{"compound": "amorphous SiO2 with 1.4 free OH groups per square nanometre", "system": "ligand transfer O* + POCl3 → O-POCl2* + Cl*, which hands Cl to a top Si atom (originally bonded to 4 O), 1.45 nm² slab cell", "method": "transition-state theory on HSE06-D3(BJ)//r2SCAN+rVV10", "remark": "not checked against measurements; a lower path may exist; one patch of a glass that a learned potential made; the site is in a strained three-membered ring; the surface is metastable, as it has a lower form", "log10 of the rate of crossing the barrier in s⁻¹ (from the gas at 1 Torr, per free site, 150 °C)": -17.4, "log10 of the rate of crossing the barrier in s⁻¹ (from the gas at 1 Torr, per free site, 250 °C)": -14.1, "log10 of the rate of crossing the barrier in s⁻¹ (from the gas at 1 Torr, per free site, 350 °C)": -11.8, "log10 of the rate constant of crossing the barrier in s⁻¹ (from the adsorbed state, 150 °C)": -16.2, "log10 of the rate constant of crossing the barrier in s⁻¹ (from the adsorbed state, 250 °C)": -10.8, "log10 of the rate constant of crossing the barrier in s⁻¹ (from the adsorbed state, 350 °C)": -7.1}